First-principles data

According to r2SCAN+rVV10//rev-vdW-DF2, Ru(cymene)(chd) adsorbed on Ru(0001) precovered with 5.7 CO per nm² (1.59 nm² cell, chd: 1,3-cyclohexadiene, cymene: p-cymene) (remark: the same calculation in rev-vdW-DF2 missed its lab check on clean surfaces) has an adsorption energy (negative if bound) of -2.56 eV and a change in adsorption energy from the clean surface (positive if weaker) of -0.22 eV.